compound  symmetry  theory  volume per atom [Å3/atom]
Sn2PtS4Se2  Cm  r2SCAN+D3(BJ)  22.6